Simulation summary

PoTeTh<sub>2</sub> [Fm-3m]; linear response in PBEsol; electron-phonon coupling parameter λ<sub>el</sub>-ph: 0.09
AsTe<sub>4</sub>Y [P4mm]; r²SCAN+D4; calculated electronic band gap: 0.0 eV
CsSbZn [P6<sub>3</sub>/mmc]; r²SCAN; magnetic moment: 0.0 μB/atom
BaO<sub>6</sub>PbSi<sub>2</sub> [Cmcm]; r²SCAN; D<sub>calc</sub>: 5.26 g cm⁻³; ΔE vs. competing phases: -18 meV/atom; cohesive energy: 5.95 eV atom⁻¹